{"formula": "wurtzite aluminum nitride", "sg": "P6₃mc", "case": "Sc–Ca complex (Sc(Al)–Ca(Al)), charge +1, spin 1, about Cs symmetry, nucleus: Al with 4 N at 1.85 to 1.94 Å, 1.94 Å from the atom with the most spin, mean of 2 alike", "xc": "r2SCAN on HSE06 geometries", "remark": "the isotropic part lacks core polarization", "isotropic ²⁷Al HFCC [MHz]": -10.8, "²⁷Al anisotropic hyperfine constant b (A∥ = a + 2b) [MHz]": 0.36}